First-principles data

Compound, Symmetry, Case, Functional, E_vac − E_VBM [eV]
rhombohedral Li8PbO6 (octalithium plumbate), R-3, "(2-1-13) surface plane, outermost layer Li, subsurface Li, Li and 2 O, from the bulk band edges", r²SCAN, 5.03